First-principles data

Within PBEsol on r2SCAN geometries, La in solid solution in aluminum (Al) [#225] (remark: the same calculation in r2SCAN missed its lab check on differences between solutes) is found to have an equilibrium Ea for diffusion via vacancies, from the ground-state site of 0.75 eV.
Dissolved Ge in Re [P63/mmc] was studied in DFT-r2SCAN (remark: this method missed its lab check on differences between solutes), where its equilibrium Ea for diffusion via vacancies, from the ground-state site equals 4.63 eV.
Within RPBE on r2SCAN geometries, Au in solid solution in zirconium (Zr) [#194] (remark: the same calculation in r2SCAN missed its lab check on differences between solutes) is found to have an equilibrium Ea for diffusion via vacancies, from the ground-state site of 2.70 eV.